First-principles data

r2SCAN run on CaLaAu3 [Cmcm] finished: optical dielectric constant (real part, 633 nm) = -5.2, imaginary part of the dielectric function at 633 nm = 9.6
r2SCAN run on titanium tantalum boride (TiTaB4) [#191] finished: optical dielectric constant (real part, 633 nm) = -6.2, imaginary part of the dielectric function at 633 nm = 17
r2SCAN run on lanthanum yttrium ruthenium phosphide (La3YRu8P8) [#123] finished: optical dielectric constant (real part, 633 nm) = 7.0, imaginary part of the dielectric function at 633 nm = 13
r2SCAN run on intermetallic CaPd6Ga4 [#187] finished: optical dielectric constant (real part, 633 nm) = -6.0, imaginary part of the dielectric function at 633 nm = 16
r2SCAN run on Sc5CuIn4 [P4/mmm] finished: optical dielectric constant (real part, 633 nm) = 3.5, imaginary part of the dielectric function at 633 nm = 16
r2SCAN run on Sr3Mg2Ga9 [Immm] finished: optical dielectric constant (real part, 633 nm) = 5.2, imaginary part of the dielectric function at 633 nm = 31
r2SCAN+rVV10 run on SrRhPdBi2 [P21/m] finished: optical dielectric constant (real part, 633 nm) = -4.1, imaginary part of the dielectric function at 633 nm = 11
r2SCAN run on lanthanum gallium germanide (La2GaGe2) [#12] finished: optical dielectric constant (real part, 633 nm) = 8.4, imaginary part of the dielectric function at 633 nm = 19
r2SCAN run on intermetallic Y3Ga4 [#63] finished: optical dielectric constant (real part, 633 nm) = 1.1, imaginary part of the dielectric function at 633 nm = 14
r2SCAN run on intermetallic LaNiIn5 [#123] finished: optical dielectric constant (real part, 633 nm) = -8.8, imaginary part of the dielectric function at 633 nm = 28
r2SCAN run on intermetallic YPt4Ga2Al [#166] finished: optical dielectric constant (real part, 633 nm) = -8.8, imaginary part of the dielectric function at 633 nm = 19
r2SCAN run on intermetallic V6PtIn [#200] finished: optical dielectric constant (real part, 633 nm) = -1.2, imaginary part of the dielectric function at 633 nm = 31
r2SCAN run on intermetallic ThCu3Al2 [#65] finished: optical dielectric constant (real part, 633 nm) = -2.0, imaginary part of the dielectric function at 633 nm = 26
r2SCAN run on CaSc2Cu9 [R-3m] finished: optical dielectric constant (real part, 633 nm) = -11, imaginary part of the dielectric function at 633 nm = 12
r2SCAN run on intermetallic Sr3RhCu [#11] finished: optical dielectric constant (real part, 633 nm) = -0.77, imaginary part of the dielectric function at 633 nm = 15
r2SCAN+rVV10 run on AsLaSeY [#160] finished: optical dielectric constant (real part, 633 nm) = 4.7, imaginary part of the dielectric function at 633 nm = 1.2